Simulation summary

C1 Si5 (space group I-4m2, tetragonal) was studied in PBEsol, where its volume equals 16.3 A^3/atom. Within r2SCAN, Si2Sb2TeSe5 (space group P1) is found to have an effective mass of electrons of 0.18 m_0. delta-hafnium(III) nitride (+2.4% uniaxial strain along [111], other dimensions held) was studied in PBEsol+SOC, where its density of states within about 0.2 eV of the Fermi energy equals 0.302 states/eV per atom, its mean Fermi velocity ⟨v_F⟩ equals 10.64 10⁵ m/s, its strain energy equals 8.944 meV per atom and its σ (uniaxial, tension positive) equals 10.18 GPa. Within PBEsol+D3, K2HgSiSe4 (space group I-42m) is found to have a volume of 25.6 A^3/atom. Within PBEsol, Mn3 Pb1 (space group P63/mmc, hexagonal) is found to have a crystallographic density D_x of 11.01 g/cm^3, a cell length a of 5.516 Å, a c-axis lattice parameter of 4.259 Å and an average nearest-neighbor distance at the 12-coordinate Pb site of 2.781 Å. Within PBEsol, Li1 Na2 S4 Sb1 (space group P-42m, tetragonal) (remark: doubtful) is found to have a direction-averaged hole mass m_h (harmonic mean) of 3.803 m_0. Cs1 In1 O4 Rb1 Y1 (space group P2/m, monoclinic) was studied in mTASK, where its direction-averaged hole mass m_h (harmonic mean) equals 1.217 m_0. Within PET-OMAD-S (machine-learned potential), Lu3 Sb2 Te2 Y1 (space group Cm, monoclinic) (remark: doubtful: this method may have relaxed the cell to another structure than the given one) is found to have a volume of 27.8 A^3/atom. Au1 C1 Mo2 (space group P63/mmc, hexagonal) (on the lattice of Nb2AuC) was studied in PBEsol+DMFT, where its largest lasting magnetic moment of any d shell in the paramagnetic regime equals 0.119 μ_B, its largest unscreened (instantaneous) d-shell local moment equals 1.772 μ_B and its mass enhancement m*/m equals 1.111. Within PBEsol+D4, Al2 As3 In2 P1 (space group P-4m2, tetragonal) (+2% biaxial strain in the (110) plane, other dimensions held) is found to have a wavenumber of the lowest-lying optical phonon at the Brillouin zone centre (negative if imaginary) of 56.00 1/cm. Cs1 N4 Rb1 V2 (space group F-43m, cubic) (-2% uniaxial strain along [110]) was studied in HSE06 (remark: without LO-TO splitting), where its highest phonon wavenumber at q = 0 (without LO–TO splitting) equals 1105 1/cm. Within SG4, Ta1 W4 (space group I4/m, tetragonal) is found to have a density of states within about 0.2 eV of the Fermi energy of 0.366 states/eV per atom.